DFT results

atomic O adsorbed on bare hexagonal La2O3(0001), coverage 0.83 per nm²; RPBE-D3//r2SCAN+rVV10 (remark: not checked against measurements); binding energy to the surface (negative if bound): -2.67 eV; adsorption energy using one-half the total energy of free O₂ as the zero: 0.23 eV